Ti_Cu substitution at the (112)[1-10] STGB in θ-CuAl2 (areal solute density 1.21 atoms/nm²) was studied in r2SCAN (remark: not checked against measurements; may include another fault beside the boundary; a lower structure may exist), where its segregation energy from the same sort of site in bulk CuAl2 (negative if bound) (most stable site) equals -1.45 eV.